formation of Cp_ads and H_ads from CpH_ads on the N/Ti-terminated TiN(100) slab | optB88-vdW//rev-vdW-DF2 (remark: the same calculation in rev-vdW-DF2 missed its lab check) | barrier height from the adsorbed reactant to the transition state 0.67 eV | transition-state energy referenced to the vapor-phase reactant -0.13 eV
a-InZnO (In:Zn = 2:1), nearest metal to an H on metal at interstitial H (charge -1) | LAK ΔSCF on r²SCAN geometries (remark: not checked against measurements; a learned potential made the glass; most sites probably have a lower form) | Zn 2p binding energy shift scatter (1σ, 4 sites where the selected atom is Zn) 0.23 eV